VNbO4 (Cmmm), +3.6% isotropic strain within the (001) plane; MACE-MPA-0 (machine-learned potential); elastic strain energy 22.87 meV per atom; average of the two in-plane principal stresses (tension taken as positive) 8.604 GPa
TiSnS4 (Imma), -3% isotropic strain within the (001) plane; PBE; calculated bandgap 0.00 eV